With LDA, we obtain for PdHg2 in P4/mmm a Debye temperature derived from elastic moduli of 179.6 K.